First-principles data

(100) surface of body-centred tetragonal (P42/mnm) ZnO, with water at a chemical potential of -1.0 eV from a free molecule's energy at 0 K, lowest termination found by r²SCAN+rVV10 (remark: not checked against measurements) → H2O coverage 5.6 H2O per nm²